First-principles data

crystal; case; theory; remark; result
Si-Si bond oxidation in an aqueous medium with HO2⁻ as the oxidant (silicon represented by a Si(OH)3-SiH2F cluster); 3 extra explicit H2O, [etchant] = 1 M, multistep oxidation pathway; PBE0-D3(BJ)/SMD//B3LYP-D4; this method missed its lab check; "Gibbs energy of the reactant complex relative to the separated reactants (25 °C) -18.3 kJ/mol; Gibbs energy of the first transition state relative to the separated reactants (Si-O forms and H transfer, 25 °C) -11.3 kJ/mol; Gibbs energy of the intermediate relative to the separated reactants (with the bond whole, 25 °C) -41.5 kJ/mol; Gibbs energy of the second transition state relative to the separated reactants (Si-O forms, Si-Si breaks, O-O breaks and 3 H transfers, 25 °C) -14.3 kJ/mol; Gibbs energy of the product complex relative to the separated reactants (25 °C) -587.6 kJ/mol"
wet-etch step in which aqueous F⁻ with NH4⁺ cleaves the Si-Si bond of SiH(OH)2-SiH3 (cluster model of Si); associative reaction path, 1 M etchant as a preformed complex, 3 added explicit waters; PBE0-D3(BJ)/SMD//B3LYP-D4; this method missed its lab check; "Gibbs energy of the reactant complex relative to the separated reactants (25 °C) 2.8 kJ/mol; Gibbs energy of the first transition state relative to the separated reactants (Si-F forms, 25 °C) 39.4 kJ/mol; Gibbs energy of the first intermediate relative to the separated reactants (adduct, 25 °C) 26.6 kJ/mol; Gibbs energy of the second transition state relative to the separated reactants (Si-Si breaks, 25 °C) 50.6 kJ/mol; Gibbs energy of the second intermediate relative to the separated reactants (with the bond broken and a new group on the center, 25 °C) 26.3 kJ/mol; Gibbs energy of the product complex relative to the separated reactants (25 °C) -75.7 kJ/mol"
aqueous Si-N bond scission in Si(NH2)(OH)2-N(SiH3)2 (a cluster representing silicon nitride) by H3PO4 in the presence of H3O⁺; associative reaction path, 1 M etchant as a preformed complex, 3 added explicit waters; ωB97M-V/SMD//B3LYP-D4; this method missed its lab check; "Gibbs energy of the reactant complex relative to the separated reactants (25 °C) -11.2 kJ/mol; Gibbs energy of the first transition state relative to the separated reactants (Si-O forms, 25 °C) -2.2 kJ/mol; Gibbs energy of the first intermediate relative to the separated reactants (adduct, 25 °C) -26.9 kJ/mol; Gibbs energy of the second transition state relative to the separated reactants (2 H transfers, 25 °C) 21.0 kJ/mol; Gibbs energy of the second intermediate relative to the separated reactants (adduct, 25 °C) -21.1 kJ/mol; Gibbs energy of the third transition state relative to the separated reactants (Si-N breaks, 25 °C) -12.5 kJ/mol"
aqueous-phase reaction of HF plus H3O⁺ with the hafnium silicate model cluster Hf(OSiH3)2(OH)–OSiH3 that breaks the Hf–O bond; 3 additional explicit water molecules, 1 M preassociated etchant, incoming ligand binds to the metal first; r²SCAN-D4/SMD//B3LYP-D4; "this method missed its lab check; includes the metal's uptake of water; the metal may hold too few waters; forms with a further bridge, which can be much lower, were left out"; "Gibbs energy of the reactant complex relative to the separated reactants (25 °C) -63.9 kJ/mol; Gibbs energy of the first transition state relative to the separated reactants (Hf-F forms and H transfer, 25 °C) -32.9 kJ/mol; Gibbs energy of the first intermediate relative to the separated reactants (with the bond whole and a new group other than water on the metal, 25 °C) -75.5 kJ/mol; Gibbs energy of the second intermediate relative to the separated reactants (with the bond whole and a new group other than water on the metal, 25 °C) -80.4 kJ/mol; Gibbs energy of the third transition state relative to the separated reactants (Hf-O breaks, 25 °C) -53.9 kJ/mol; Gibbs energy of the product complex relative to the separated reactants (25 °C) -80.6 kJ/mol"
the aqueous cleavage of the Si-H bond of SiH3-H by HF2⁻ with NH4⁺; 3 further explicit waters, etchant at 1 mol/L, its parts already together, associative path; ωB97M-V/SMD//B3LYP-D4; this method missed its lab check; "Gibbs energy of the reactant complex relative to the separated reactants (25 °C) 24.0 kJ/mol; Gibbs energy of the first transition state relative to the separated reactants (Si-F forms and 2 H transfers, 25 °C) 71.2 kJ/mol; Gibbs energy of the intermediate relative to the separated reactants (adduct, 25 °C) 63.6 kJ/mol; Gibbs energy of the second transition state relative to the separated reactants (Si-H breaks and H transfer, 25 °C) 71.8 kJ/mol; Gibbs energy of the product complex relative to the separated reactants (25 °C) -59.2 kJ/mol"
cleavage of the W–O bond by NH3 in water for the WO2(OH)-OWO2OH cluster model of WO3; with 3 extra explicit water molecules and 1 M etchant, route where the new group first attaches to the metal; r²SCAN-D4/SMD//B3LYP-D4; "this method missed its lab check; includes the metal's uptake of water; the metal may hold too few waters; forms with a further bridge, which can be much lower, were left out"; "Gibbs energy of the reactant complex relative to the separated reactants (25 °C) -81.5 kJ/mol; Gibbs energy of the first transition state relative to the separated reactants (W-N forms, 25 °C) -19.2 kJ/mol; Gibbs energy of the second transition state relative to the separated reactants (W-O breaks, 25 °C) -25.7 kJ/mol"
NH4⁺-assisted Si–Ge cleavage by aqueous HF2⁻ in the SiH(GeH3)(OH)-GeH3 model of SiGe; associative reaction path, 1 M etchant as a preformed complex, 3 added explicit waters; ωB97M-V/C-PCM//B3LYP-D4; this method missed its lab check; "Gibbs energy of the reactant complex relative to the separated reactants (25 °C) 31.4 kJ/mol; Gibbs energy of the first transition state relative to the separated reactants (Si-F forms, 25 °C) 59.4 kJ/mol; Gibbs energy of the first intermediate relative to the separated reactants (adduct, 25 °C) 41.3 kJ/mol; Gibbs energy of the second transition state relative to the separated reactants (Si-Ge breaks, 25 °C) 67.4 kJ/mol; Gibbs energy of the second intermediate relative to the separated reactants (with the bond broken and a new group on the center, 25 °C) 44.0 kJ/mol; Gibbs energy of the third transition state relative to the separated reactants (3 H transfers, 25 °C) 42.6 kJ/mol"
H3PO4-induced Ti–N bond rupture in the oxidized titanium nitride surface model Ti(OH)3-NH2 under aqueous conditions; with 3 extra explicit water molecules and 1 M etchant, route where the new group first attaches to the metal; PBE0-D3(BJ)/SMD//B3LYP-D4; "this method missed its lab check; includes the metal's uptake of water; the metal may hold too few waters"; "Gibbs energy of the reactant complex relative to the separated reactants (25 °C) -29.6 kJ/mol; Gibbs energy of the intermediate relative to the separated reactants (with the bond whole and a new group other than water on the metal, 25 °C) -57.8 kJ/mol; Gibbs energy of the second transition state relative to the separated reactants (Ti-N breaks and H transfer, 25 °C) -9.3 kJ/mol; Gibbs energy of the product complex relative to the separated reactants (25 °C) -64.8 kJ/mol"
the aqueous oxidation of the Si-Si bond of SiH(SiH3)F-SiH3 (a cluster model of silicon) by H2O2 with HCl; 3 further explicit waters, etchant at 1 mol/L, its parts already together, multistep oxidation; DLPNO-CCSD(T)/CBS//B3LYP-D4 plus ωB97M-V/SMD solvation; this method missed its lab check; "Gibbs energy of the reactant complex relative to the separated reactants (25 °C) 14.0 kJ/mol; Gibbs energy of the intermediate relative to the separated reactants (adduct, 25 °C) 74.6 kJ/mol; Gibbs energy of the second transition state relative to the separated reactants (2 Si-O bonds form, Si-Si breaks, O-O breaks and H transfer, 25 °C) 99.6 kJ/mol; Gibbs energy of the product complex relative to the separated reactants (25 °C) -518.7 kJ/mol"
the aqueous cleavage of the Si-O bond of Si(GeH3)3-OH (a cluster model of SiGe) by water; 3 further explicit waters, in pure water, associative path; ωB97M-V/SMD//B3LYP-D4; this method missed its lab check; "Gibbs energy of the reactant complex relative to the separated reactants (25 °C) 13.2 kJ/mol; Gibbs energy of the intermediate relative to the separated reactants (adduct, 25 °C) 84.1 kJ/mol; Gibbs energy of the product complex relative to the separated reactants (25 °C) 11.2 kJ/mol"
Sc–O bond cleavage in ScCl2(H2O)-OSc(OH)2(H2O) (a cluster model of Sc2O3) by OH⁻ in aqueous solution; explicit solvation by 3 extra waters, 1 molar etchant, hydrolytic mechanism; r²SCAN-D4/SMD//B3LYP-D4; "this method missed its lab check; includes the metal's uptake of water; the metal may hold too few waters; forms with a further bridge, which can be much lower, were left out"; "Gibbs energy of the reactant complex relative to the separated reactants (25 °C) -126.2 kJ/mol; Gibbs energy of the transition state relative to the separated reactants (Sc-O breaks, 25 °C) -82.5 kJ/mol; Gibbs energy of the product complex relative to the separated reactants (25 °C) -95.9 kJ/mol"
Si-Si bond cleavage in SiH2(SiH3)-SiH3 (a cluster model of silicon) by OH⁻ in aqueous solution; associative pathway, 2 additional explicit waters, etchant concentration 1 mol/L; DLPNO-CCSD(T)/CBS//B3LYP-D4 plus ωB97M-V/SMD solvation; this method missed its lab check; "Gibbs energy of the reactant complex relative to the separated reactants (25 °C) 33.1 kJ/mol; Gibbs energy of the first transition state relative to the separated reactants (Si-O forms, 25 °C) 42.4 kJ/mol; Gibbs energy of the first intermediate relative to the separated reactants (adduct, 25 °C) 27.7 kJ/mol; Gibbs energy of the second transition state relative to the separated reactants (Si-Si breaks, 25 °C) 43.8 kJ/mol; Gibbs energy of the second intermediate relative to the separated reactants (with the bond broken and a new group on the center, 25 °C) 27.7 kJ/mol; Gibbs energy of the third transition state relative to the separated reactants (H transfer, 25 °C) 31.0 kJ/mol"
H3O⁺-assisted hydrolysis of SiF3–OSi(OH)3 (a cluster mimicking SiO2) at the Si–O bond in water; 1 further explicit water, etchant at 1 mol/L, associative path; PBE0-D3(BJ)/SMD//B3LYP-D4; "this method missed its lab check; with so few waters the separated reactants lie too high, so the etchant seems too reactive"; "Gibbs energy of the reactant complex relative to the separated reactants (25 °C) 25.4 kJ/mol; Gibbs energy of the first transition state relative to the separated reactants (Si-O forms, 25 °C) 62.4 kJ/mol; Gibbs energy of the first intermediate relative to the separated reactants (adduct, 25 °C) 59.4 kJ/mol; Gibbs energy of the second transition state relative to the separated reactants (2 H transfers, 25 °C) 106.5 kJ/mol; Gibbs energy of the second intermediate relative to the separated reactants (adduct, 25 °C) 78.2 kJ/mol; Gibbs energy of the third transition state relative to the separated reactants (Si-O breaks, 25 °C) 78.9 kJ/mol"
the aqueous oxidation of the Si-Si bond of SiHF2-SiH3 (a cluster model of silicon) by peracetic acid with HF; 3 further explicit waters, etchant at 1 mol/L, its parts already together, multistep oxidation; ωB97M-V/SMD//B3LYP-D4; this method missed its lab check; "Gibbs energy of the reactant complex relative to the separated reactants (25 °C) 18.6 kJ/mol; Gibbs energy of the first transition state relative to the separated reactants (Si-O forms and 3 H transfers, 25 °C) 35.5 kJ/mol; Gibbs energy of the intermediate relative to the separated reactants (adduct, 25 °C) 34.0 kJ/mol; Gibbs energy of the second transition state relative to the separated reactants (Si-O forms, Si-Si breaks, O-O breaks and H transfer, 25 °C) 55.5 kJ/mol; Gibbs energy of the product complex relative to the separated reactants (25 °C) -548.4 kJ/mol"
reaction of H3O⁺(aq) with the low-k SiOCH model cluster Si(OH)3-CH3 that hydrolyzes the Si–C bond; 1 M etchant, +2 explicit H2O, dissociative route; LC-ωPBE-D3(BJ)/SMD//B3LYP-D4; "this method missed its lab check; probably too high, as the hydronium must stay beside the bond"; "Gibbs energy of the reactant complex relative to the separated reactants (25 °C) 26.2 kJ/mol; Gibbs energy of the first transition state relative to the separated reactants (Si-C breaks and H transfer, 25 °C) 165.7 kJ/mol; Gibbs energy of the first intermediate relative to the separated reactants (with the bond broken and nothing in its place, 25 °C) 133.8 kJ/mol; Gibbs energy of the second intermediate relative to the separated reactants (with the bond broken and nothing in its place, 25 °C) 144.8 kJ/mol; Gibbs energy of the third transition state relative to the separated reactants (Si-O forms and 2 H transfers, 25 °C) 156.3 kJ/mol; Gibbs energy of the product complex relative to the separated reactants (25 °C) -50.2 kJ/mol"
cleavage by OH⁻ with N(CH3)4⁺ of the Si–N bond of Si(OSiH3)2(NH2)–NHSiH3, a silicon oxynitride cluster, in aqueous medium; associative reaction path, 1 M etchant as a preformed complex, 3 added explicit waters; PBE0-D3(BJ)/SMD//B3LYP-D4; this method missed its lab check; "Gibbs energy of the reactant complex relative to the separated reactants (25 °C) 26.8 kJ/mol; Gibbs energy of the first transition state relative to the separated reactants (Si-O forms, 25 °C) 46.4 kJ/mol; Gibbs energy of the intermediate relative to the separated reactants (adduct, 25 °C) 3.3 kJ/mol; Gibbs energy of the second transition state relative to the separated reactants (Si-N breaks and 2 H transfers, 25 °C) 30.0 kJ/mol; Gibbs energy of the product complex relative to the separated reactants (25 °C) -37.7 kJ/mol"
Si–N bond cleavage in Si(CH2SiH3)(OH)2-NHSiH3 (a cluster model of SiCN) by H2F3⁻ in aqueous solution; associative pathway, 3 additional explicit waters, etchant concentration 1 mol/L; ωB97M-V/C-PCM//B3LYP-D4; this method missed its lab check; "Gibbs energy of the reactant complex relative to the separated reactants (25 °C) 42.2 kJ/mol; Gibbs energy of the first transition state relative to the separated reactants (Si-F forms, 25 °C) 63.5 kJ/mol; Gibbs energy of the intermediate relative to the separated reactants (adduct, 25 °C) 7.2 kJ/mol; Gibbs energy of the product complex relative to the separated reactants (25 °C) -25.5 kJ/mol"
Si-Si bond oxidation in an aqueous medium with ClO⁻ as the oxidant (silicon represented by a Si(SiH3)2F-SiH3 cluster); 3 extra explicit H2O, [etchant] = 1 M, multistep oxidation pathway; ωB97M-V/SMD//B3LYP-D4; this method missed its lab check; "Gibbs energy of the reactant complex relative to the separated reactants (25 °C) 31.3 kJ/mol; Gibbs energy of the intermediate relative to the separated reactants (adduct, 25 °C) -0.2 kJ/mol; Gibbs energy of the second transition state relative to the separated reactants (Si-O forms, Si-Si breaks and O-Cl breaks, 25 °C) 33.3 kJ/mol; Gibbs energy of the product complex relative to the separated reactants (25 °C) -490.0 kJ/mol"